First-principles data

| crystal | system | theory | remark | band center of the minority-spin V d impurity band in the conduction band relative to E_VBM [eV] | onset of the minority-spin V d-derived conduction-band states above the VBM [eV] | upper edge of the minority-spin V d resonance in the conduction band relative to the VBM [eV] | occupancy of the minority-spin V d resonance in the conduction band [%] | share on V of the minority-spin V d level in the conduction band [%] |
|---|---|---|---|---|---|---|---|---|
| 3C-SiC (F-43m) with V on 1.56% of the Si sites (7.6×10²⁰ cm⁻³) | periodic array of neutral dopants, at the undoped r2SCAN lattice, site symmetry -42m, no spin-orbit coupling | LAK on r2SCAN geometries | not checked against measurements; another form is close in energy, and other methods may prefer it | 3.42 | 2.72 | 4.04 | 0.0 | 57 |